Computed values

formula; space group; system; method; remark; average change in beryllium 1s binding energy from its perfect-crystal value for 3 atoms 1.7 Å from the defect center (initial-state approximation) [eV]; average change in beryllium 1s binding energy from its perfect-crystal value for 3 atoms 2.3 Å from the defect center (initial-state approximation) [eV]; average change in beryllium 1s binding energy from its perfect-crystal value for 2 atoms 3.2 Å from the defect center (initial-state approximation) [eV]
wurtzite BeO; P63mc; interstitial H next to interstitial H, charge 0; r2SCAN; such values missed their lab check, which had only other elements; 0.61; 0.21; -0.13